Calculations on TaCr3Ga2C2 (P3m1) with DFT (r2SCAN) yield a states at Fermi level with spin-orbit coupling of 0.25 per eV per atom.
With r²SCAN + spin-orbit coupling, we obtain for Tc2O5F4 (P21/c) a valence spin splitting of 0.00 meV, a valence spin splitting coefficient α of 0.00 eV Å, a conduction spin splitting of 0.00 meV and a conduction spin splitting coefficient α of 0.00 eV Å.
Calculations on Al2Pt2Ni2MnTi (P-4m2) with DFT (r2SCAN) yield a permittivity at 633 nm (ε1) of 6.7 and a permittivity at 633 nm (ε2) of 18.
Calculations on Y2Co2Al (Immm) with DFT (r2SCAN) yield a mean spins with what they induce (Co) of 1.13 μB.